Simulation summary

tantalum trialuminide (I4/mmm), D0₂₂ structure, uniaxial compression along [001], other stresses relaxed
functional: DFT (PBEsol)
compressive true stress σ_true at 12% compressive strain: 32.7 GPa
compressive true stress σ_true at 13.2% compressive strain: 33.3 GPa
compressive true stress σ_true at 14% compressive strain: 33.1 GPa
compressive true stress σ_true at 15% compressive strain: 31.9 GPa
compressive true stress σ_true at 16% compressive strain: 30.8 GPa